rev-vdW-DF2 predicts that the (110) surface of Zr2AsN in No. 123 (5.0 Å film) has a theoretical band gap of 0.00 eV.